DFT results

r²SCAN run on Ru2RhNiAl4 (space group Pmm2) finished: density of states within about 0.4 eV of the Fermi level = 0.272 states/eV per atom